{"formula": "hydroxylated m-ZrO2(-111) with 4.5 bridging OH/nm²", "case": "reaction Zr(NMe2)4 → Zr(NMe2)3* + NMe2* (Zr(NMe2)4 = tetrakis(dimethylamido)zirconium) at a full inhibitor layer of bis(dimethylamino)dimethylsilane (bound by SiMe2(NMe2)2 + H* → SiC4H12N* + C2H7N; 2.3 per nm²), 1.33 nm² cell, gas at 10 Pa", "xc": "transition-state theory on rev-vdW-DF2//r2SCAN+rVV10", "remark": "not checked against measurements; from a constrained structure, not a true saddle; the final products' energy is unknown; the reference layer relaxed to a lower form; with estimated vibrations", "lg(r_net / s⁻¹) per site, competing pathways excluded, T = 150 °C": -70.4, "lg(r_net / s⁻¹) per site, competing pathways excluded, T = 250 °C": -58.5, "lg(r_net / s⁻¹) per site, competing pathways excluded, T = 350 °C": -50.4}
{"formula": "loss of one Br atom from adsorbed SiHBr2 to the surface, forming SiHBr* and Br*, on Si-terminated WSi2(112) in the tetragonal phase", "xc": "rev-vdW-DF2", "remark": "not checked against measurements; the surface itself rearranges", "surface reaction energy ΔE, each adsorbate in its own cell [eV]": -0.49}
{"formula": "aqueous conversion of [TiF(H2O)5]²⁺ (octahedral, doublet) to [TiF(H2O)6]²⁺ (pentagonal bipyramidal, doublet)", "case": "balanced by liquid water", "xc": "PBE0-D3(BJ)/SMD//B3LYP-D4 with no outer waters", "remark": "not checked against measurements", "standard Gibbs energy change at 25 °C [kJ/mol]": 34.7}
{"formula": "gas-phase dissociation Mo(iPrCp)H⁺ → Mo(iPrCp) + H⁺", "xc": "ωB97M-V//ωB97X-D3(BJ)", "remark": "not checked against measurements; a ground state's spin is unsure", "dissociation energy D_0 [eV]": 10.59}
{"formula": "the gas-phase dissociative ionization e⁻ + Ir(Me-amd)(C2H4)2 → Ir(Me-amd)(C2H4) + C2H4⁺ + 2 e⁻", "case": "Me-amd: N,N'-dimethylacetamidinato", "xc": "B2GP-PLYP-D3(BJ)//ωB97X-D3(BJ)", "remark": "not checked against measurements", "minimum energy thermochemically required for the reaction at 0 K [eV]": 12.57}
{"formula": "gaseous Cu(PMe3)", "case": "name: (trimethylphosphine)copper", "xc": "binary-encounter-Bethe (BEB) theory on Hartree-Fock orbitals with an ωB97M-V threshold", "remark": "not checked against measurements; Hartree-Fock's electronic state may differ from DFT's", "total ionisation cross section σ_ion for 8 eV electrons [Å²]": 1.75, "total ionisation cross section σ_ion for 10 eV electrons [Å²]": 2.57, "total ionisation cross section σ_ion for 12 eV electrons [Å²]": 3.24, "total ionisation cross section σ_ion for 15 eV electrons [Å²]": 4.32, "total ionisation cross section σ_ion for 20 eV electrons [Å²]": 6.96, "total ionisation cross section σ_ion for 30 eV electrons [Å²]": 11.1}
{"formula": "dissociative attachment process e + MgCl(NH2) → Cl⁻ + Mg(NH2) in the gas phase", "xc": "CCSD(T)//ωB97X-D3(BJ)", "remark": "not checked against measurements", "minimum energy thermochemically required for the reaction at 0 K [eV]": 1.33}
{"formula": "P42/nmc-phase Hf0.5Zr0.5O2 (tetragonal)", "case": "clamped to the polar phase's (101) plane at +2% biaxial strain, in its own lowest orientation, one quasi-random Hf16Zr16O64 cell", "xc": "r2SCAN+rVV10", "remark": "the tetragonal cell is distorted, and is tetragonal only on average", "V per cation [Å³]": 33.78, "average in-plane normal stress, (σ_1 + σ_2)/2, tension positive [GPa]": 1.8}
{"formula": "alpha-quartz silicon dioxide", "case": "Ga incorporated on the Si sublattice (GaSi), charge 0, spin 1/2, about C1 symmetry, nucleus: O with 1 Si at 1.60 Å and 1 Ga at 1.77 Å, 2.79 Å from the atom with the most spin", "xc": "HSE06", "remark": "HSE06, which gave the structure, may spread the hole too far", "p-orbital spin population in the atom's PAW sphere [electrons]": 0.038}
{"formula": "strontium-doped Hf0.5Zr0.5O2 in the polar Pca2_1 phase, Sr on 3.12% of cation sites with compensating V_O on 1.56% of O sites", "case": "(001) film at -3% biaxial strain, one quasi-random Zr16Hf15SrO63 cell, single domain, axis 1 the long one and 3 along the polarization as counted from fluorite", "xc": "r2SCAN", "remark": "not checked against measurements", "C11 [GPa]": 451, "C22 [GPa]": 375, "C33 [GPa]": 414, "C23 [GPa]": 151, "C13 [GPa]": 144, "C12 [GPa]": 205}
{"formula": "Co (cobalt)", "sg": "P63/mmc", "case": "in compression along [10-10], other stresses relaxed", "xc": "PBEsol", "shortest Co–Co bond length at peak stress among bonds present in the unstrained crystal [Å]": 2.35, "longest Co–Co bond length at peak stress (bonds as defined in the unstrained crystal) [Å]": 2.62}
{"formula": "lone Ru adatom on a double pseudomorphic Rh layer supported on Ru(0001)", "xc": "r2SCAN+rVV10", "remark": "not checked against measurements; the program warned about an electronic state; functionals disagree on its spin; the slab's magnetism may be an artefact; the added element's arrangement is assumed", "lowest hopping diffusion barrier [eV]": 0.187}
{"formula": "one In atom on free-standing monolayer 1T-SnS2 with one S vacancy in the upper face", "xc": "r2SCAN+rVV10", "remark": "this method missed its lab check", "binding energy at the global-minimum site with respect to the free atom, positive if bound [eV]": 2.70, "relative energy of the permeation transition state (reference: isolated atom) [eV]": -0.52, "most favourable site energy per In atom relative to bulk In [eV]": -0.06, "energy of the penetration transition state referenced to bulk In [eV]": 2.13, "ΔE_min (ref. adatom on pristine sheet) [eV]": -0.42, "transition-state energy for passing through the sheet, relative to an adatom on the pristine sheet [eV]": 1.76}
{"formula": "amorphous indium gallium zinc oxide with an atomic ratio of In:Ga:Zn = 4:2:3", "case": "O atom (of a hydroxyl; neighbours Zn at 1.94 Å (which has 5 O), In at 2.11 Å (5 O); H at 1.017 Å; 1.02 Å from the defect) at interstitial H (charge +1; as a hydroxyl; nearest metals Zn at 2.3 Å, In at 2.4 Å, Ga at 2.5 Å, Zn at 2.7 Å and In at 3.0 Å)", "xc": "r2SCAN", "remark": "such values missed their lab check; a learned potential made the glass; includes a lasting rearrangement of the glass", "oxygen-17 quadrupolar coupling C_Q [MHz]": 4.42, "asymmetry parameter η of the electric field gradient tensor": 0.19}
{"formula": "wurtzite GaN", "sg": "P63mc", "case": "Zr on Ga's site, charge +1, no free-carrier scattering, 1e20 defects/cm³, averaged over directions", "xc": "PBEsol (partly with r2SCAN force constants) + T-matrix and Boltzmann transport", "remark": "the same calculation in r2SCAN missed its lab check on dopants that give free carriers; the defect's scattering is probably a little low; from a small supercell, whose images affect the defect strongly", "lattice thermal conductivity κ_L at 300 K including only the force-constant perturbation of the defect [W/m·K]": 156}
{"formula": "TiN(111) capped by 1 ML O in the next-layer N positions, with one in three O bearing H", "case": "reaction RuCp2 → C10H9Ru* + H* (by C-H scission; RuCp2 = bis(cyclopentadienyl)ruthenium), 0.93 nm² cell, gas at 10 Pa", "xc": "transition-state theory on optB88-vdW//r2SCAN+rVV10", "remark": "r2SCAN+rVV10 missed its lab check on sticking probabilities; a structure isn't fully relaxed; the product can fall back, so it assumes a further step that takes 1 s; with estimated vibrations", "lg(r_net / s⁻¹) per site, competing pathways excluded, T = 150 °C": -29.0, "lg(r_net / s⁻¹) per site, competing pathways excluded, T = 250 °C": -23.4, "lg(r_net / s⁻¹) per site, competing pathways excluded, T = 350 °C": -20.6, "lg(r_net / s⁻¹) per site, competing pathways excluded, T = 450 °C": -19.5}